{"compound": "ordered Mg₀.₁₂₅Zn₀.₈₇₅Se", "space_group": "F4̄3m, no. 216", "system": "C dopant on a Mg site (C_Mg), chemically ordered alloy", "method": "DD-RSH-CAM", "distance from the C atom to its nearest neighbour, Se (charge +2) [Å]": 2.03, "displacement of the C atom from the lattice site (charge +2) [Å]": 0.01, "distance from the C atom to its nearest neighbour, Se (charge +1) [Å]": 1.94, "displacement of the C atom from the lattice site (charge +1) [Å]": 0.52, "distance from the C atom to its nearest neighbour, Se (charge 0) [Å]": 2.20, "displacement of the C atom from the lattice site (charge 0) [Å]": 0.02}
{"compound": "ordered Mg₀.₂₅Zn₀.₇₅Se", "space_group": "P4̄3m, no. 215", "system": "C interstitial (Cᵢ), chemically ordered alloy", "method": "HSE06", "distance from the C atom to its nearest neighbour, Se (charge +2) [Å]": 1.86, "distance from the C atom to its nearest neighbour, Se (charge +1) [Å]": 1.92, "distance from the C atom to its nearest neighbour, Se (charge 0) [Å]": 1.82, "distance from the C atom to its nearest neighbour, Se (charge -1) [Å]": 1.89}